r²SCAN+rVV10 run on HCl adsorbed on hydroxylated MgO(111), with 13.1 bridging OH per nm², coverage 1.09 per nm², intact (remark: at best metastable, as a reacted form is lower in r2SCAN+rVV10) finished: deformation energy of the surface = 0.01 eV, deformation energy of the adsorbate = 0.00 eV, interaction energy of the deformed adsorbate and surface = -0.16 eV, nonlocal dispersion term of the adsorption energy = -0.09 eV, zero-point energy change on adsorption = 0.03 eV, highest harmonic wavenumber of the adsorbate = 2946 cm-1